Calculations on a neutral tantalum vacancy defect (next to 2 Ta and 6 W) in rhombohedral Ta$_{3}$W$_{3}$Mo (R3m, no. 160) (28-atom simulation cell, with respect to the elemental phases) with SCAN+rVV10 (remark: doubtful: it includes the strain energy of another functional's geometry) yield an E$_{f}$ of 4.35 eV.
Calculations on silicon-site rhodium in ε-cobalt monosilicide (substituted fraction x = 1/16) with r2SCAN+rVV10 yield a substitution energy E$_{sub}$ of 2.54 eV.
Calculations on a neutral sulfur vacancy defect (site 5 of 5) in rhombohedral Mg$_{2}$Pb$_{2}$SnS$_{5}$ (R3m, no. 160) (30-atom host supercell) with HSE06 yield a theoretical largest E$_{g}$ near the Fermi energy of 0.798 eV and a theoretical occupied-unoccupied gap of 0.798 eV.
Calculations on hafnium-site strontium in tetragonal Hf$_{2}$Ge (I4/mcm, no. 140) (substituted fraction x = 1/16) with optB88-vdW yield a density of electronic states g(E) within roughly 0.4 eV on either side of the Fermi level of 0.608 states/eV per atom.
With TM, we obtain for the (10-11) surface of Mg4Pt2Ag (R-3m) (11.5 Å film) (remark: doubtful: it includes the strain energy of another functional's geometry) a surface energy per unit area of 1.45 J m-2.
With rev-vdW-DF2, we obtain for the (100) surface of Ca4BiTe2Br (I4/mmm) (6.3 Å film) (remark: doubtful: it includes the strain energy of another functional's geometry) a surface energy per unit area of 0.42 J m-2.
Calculations on zinc-site copper (site 3 of 3) in orthorhombic CdZn$_{6}$O$_{7}$ (Imm2, no. 44) (substituted fraction x = 1/12) with MACE-MPA-0 (machine-learned potential) yield a substitution energy E$_{sub}$ of 2.28 eV.
Calculations on neutral indium on the scandium site in tetragonal ScInN$_{2}$ (P-4m2, no. 115) (32-atom simulation cell, with respect to the elemental phases) with SevenNet-0 (machine-learned potential) yield an E$_{f}$ of 3.60 eV.
With HSE06, we obtain for selenium-site antimony (site 1 of 5) in monoclinic Ge$_{8}$SSe$_{7}$ (Cm, no. 8) (substituted fraction x = 1/14) (remark: doubtful: it includes the strain energy of another functional's geometry) a substitution energy E$_{sub}$ of 1.80 eV.
With HSE06, we obtain for a neutral Th interstitial in ThS2 (Fm-3m) (48-atom cell) a theoretical largest E$_{g}$ near the Fermi energy of 1.679 eV and a theoretical occupied-unoccupied gap of 1.274 eV.
With PET-OMat-S (machine-learned potential), we obtain for monoclinic K$_{2}$CdGeSe$_{3}$S (Cm, no. 8) a cell volume per atom of 28.4 Å³ per atom.
Calculations on a neutral Ga-on-Al antisite in Sc2Ru4GaAl (P4/mmm) (32-atom cell) with r2SCAN yield a mean radial shift ⟨Δr⟩ of the defect's first neighbours (negative if inward) of 0.001 Å and a largest displacement of a host atom of 0.002 Å.